AlB<sub>3</sub>N<sub>4</sub> (Pmm2, #25); r2SCAN+D3(BJ); calculated bandgap 2.98 eV
ScInAl<sub>2</sub>O<sub>6</sub> (R3, #146), -1.5% uniaxial strain along [0001]; WC; calculated bandgap 3.21 eV